crystal; symmetry; system; functional; cell volume per atom [A^3/atom]
Ag2SiSeTe2; Cmc21; biaxial ε∥ = -1.6%, (100) plane; r2SCAN; 28.0